First-principles data

r2SCAN on r2SCAN+rVV10 geometries gives a surface Si atom (bonded to F and 2 Si, and to O of the adsorbate; 1.4 Å below the adsorbate-free surface's top heavy atom) beside reacted CoCp(CO)2 (inserted into a surface Si-Si bond) on F-terminated Si(100)-(2×1) (one F per dimer atom) (adsorbed at an areal density of 0.85/nm²) (remark: other products may be lower) an initial-state Bader charge of Si (no core hole) of 1.53 e and a Bader charge on core-ionised Si, counting the hole's positive charge of 0.88 e.
r2SCAN on r2SCAN+rVV10 geometries predicts that a Si atom (in C2H6O2Si; bonded to 2 O, and to O of the surface) of the adsorbed product of the step O-Si(nPr)(OMe)2* + H → O-Si(OMe)2* + C3H8 (earlier: Si(nPr)(OMe)3 binds at O-H and loses OMe as MeOH) on (101) face of alpha-cristobalite SiO₂ carrying 4.9 hydroxyls per square nanometre as single silanols (adsorbed at an areal density of 0.61/nm²) (remark: the product may have lower forms) has an initial-state Bader charge of Si (no core hole) of 2.42 e, a Bader charge on core-ionised Si, counting the hole's positive charge of 2.64 e, a Si local magnetic moment (spin part, ground state) of 0.28 μB, a spin moment on the silicon atom in the core-hole final state of 0.29 μB and an adsorbate Bader electron gain in the core-hole state (overstates charge transfer) of 0.29.